Simulation summary

Calculations on Ni3Sb in Pm-3m, cubic with DFT-PBEsol yield an a-axis lattice constant of 3.681 Å, a mass density of 9.916 g cm⁻³ and an average nearest-neighbor distance ⟨dNN⟩ of 2.603 Å.